First-principles data

| Crystal | Symmetry | Theory | Remark | Volume [Å³ per atom] |
|---|---|---|---|---|
| SrLa2Ag6 | P6/mmm | PET-OMAD-S (machine-learned potential) | doubtful: it relaxed to a cell whose proportions differ from the given one's by over 8% | 23.8 |